DFT results

[r2SCAN+U shifted to the HSE06 gap] Sr4CuMn2O9 (P1): refractive index extrapolated to infinite wavelength = 2.05, electronic dielectric constant = 4.20, n at 589 nm = 2.11, static electronic birefringence = 0.126, birefringence value (Δn) at λ = 589 nm = 0.148, Abbe no. = 23
[HSE] Mg(NO3)3 (Cc): largest magnitude of the magnetisation integrated over one O-centred atomic sphere = 0.21 μ_B
[r2SCAN+U shifted to the HSE06 gap] Li3FeAl2O6 (C2/m): refractive index extrapolated to infinite wavelength = 1.81, electronic dielectric constant = 3.29, n at 589 nm = 1.85, static electronic birefringence = 0.083, birefringence value (Δn) at λ = 589 nm = 0.094, Abbe no. = 34
[r²SCAN] Rb3TlOs2O8 (P-3m1): nearest-neighbour bond length d(Os–O) = 1.76 angstrom, nearest-neighbour bond length d(Tl–O) = 2.68 angstrom, nearest-neighbour bond length d(Rb–O) = 2.70 angstrom